DFT results

## a shorted capacitor of tetragonal (P4mm) PbZr0.5Ti0.5O3 (001) between TiC(001) electrodes, 17 cation planes thick, ending in PbO, ordered alloy, rock-salt TiC strained to fit the film, abrupt single-domain model, planes counted from the interface that the polarization points away from
r2SCAN+rVV10 results
remark: not checked against measurements; the electrode is strained by up to 7.7%
electronic density of states D(EF) in cation layer 13: 0.00045 per eV per cation
electronic density of states D(EF) in cation layer 14: 0.0060 per eV per cation
electronic density of states D(EF) in cation layer 15: 0.024 per eV per cation
electronic density of states D(EF) in cation layer 16: 0.047 per eV per cation
electronic density of states D(EF) in cation layer 17: 0.48 per eV per cation

## a shorted capacitor of tetragonal (P4mm) PbTiO3 (001) between Pt(001) electrodes, 17 cation planes thick, ending in PbO, fcc Pt strained to fit the film, abrupt single-domain model, with Ba in place of all the outermost cations at its top interface, polarized toward the top interface, planes counted from the interface that the polarization points away from
r2SCAN+rVV10 results
remark: not checked against measurements
electronic density of states D(EF) in cation layer 13: 1.7e-05 per eV per cation
electronic density of states D(EF) in cation layer 14: 0.00076 per eV per cation
electronic density of states D(EF) in cation layer 15: 0.00033 per eV per cation
electronic density of states D(EF) in cation layer 16: 0.0070 per eV per cation
electronic density of states D(EF) in cation layer 17: 0.018 per eV per cation